First-principles data

formula & symmetry & method & remark & result \\
\hline
Pb$_8$PtCs$_6$ & R$\bar{3}$, rhombohedral & r²SCAN+rVV10 & - & maximum plasma frequency 2.80 eV; maximum-to-median ratio of the three principal plasma frequencies 5.1 \\
ReOs & Pmma & r²SCAN & - & inverse absorption coefficient α⁻¹ at 30.4 nm from time-dependent density functional theory 28.3 nm; inverse absorption coefficient α⁻¹ at 58.4 nm from time-dependent density functional theory 3.7 nm; reflectivity at 30.4 nm (TDDFT) 0.79 %; reflectivity at 58.4 nm (TDDFT) 48.8 % \\
HgHfB$_2$O$_6$ & R$\bar{3}$, rhombohedral & r²SCAN & - & atomic volume 11.2 Å³ per atom \\
YLiCs$_2$F$_6$ & Fm$\bar{3}$m, cubic & HSE & - & ε$_∞$ 2.24; lowest optical phonon frequency at Γ 33 cm^-1; wavenumber of the highest vibrational mode at the Brillouin zone center with TO–LO splitting 446 cm^-1 \\
KCaLuCN$_2$F$_4$ & Pnma, orthorhombic & r²SCAN & - & atomic volume 16.8 Å³ per atom \\
SnBeNaF$_7$ & P2$_1$/c, monoclinic & r²SCAN+rVV10 & - & E$_f$ -3.02 eV atom⁻¹ \\
Li2TbN2 & I4/mmm & r²SCAN & 4f moments left out & maximum local magnetic moment 0.36 μB; magnetization 0.00 T; E(lowest non-FM order) − E(FM) -12 meV per magnetic atom \\
Zn$_2$Cu$_3$Sr & P6/mmm, hexagonal & r²SCAN & - & theoretical density 6.81 g/cm³; cohesive energy E$_c$ 2.88 eV atom⁻¹; D(E$_F$) 0.346 per eV per atom \\
Lu$_3$N$_2$ & R$\bar{3}$m, rhombohedral & r²SCAN, for the best-conducting or the mean polarisation & - & lowest plasmon energy ħω_p (highest-conductivity or averaged polarization) 14.87 eV \\
matteuccite (NaHSO$_4$·H$_2$O) & - & r²SCAN & - & static dielectric constant 4.8 \\
LuS3 & Cmcm & r²SCAN+rVV10 & - & atomic volume 18.7 Å³ per atom \\
GaBe$_2$CuSe$_4$ & I$\bar{4}$, tetragonal & r²SCAN, averaged at 300 K & - & ⟨m$_h$*⟩ 0.83 mₑ \\